baddeleyite-type HfO2, P_{O}, O site in a shell of 3 Hf, mean radius 2.08 Å, charge states +6 and +5 with net moments of 1 μB and 0 μB respectively, the +5 state being metastable by r2SCAN + one-dimensional multiphonon theory with HSE06 coupling (remark: it has rearranged away from the named sites; one charge is never the lowest (negative U); an unsure charge correction; one vibration describes it poorly; other routes probably dominate; such values missed their lab check badly, and real capture can be far faster) => direct multiphonon capture cross-section at 300 K (electron capture at charge +6) 8.8e-24 cm²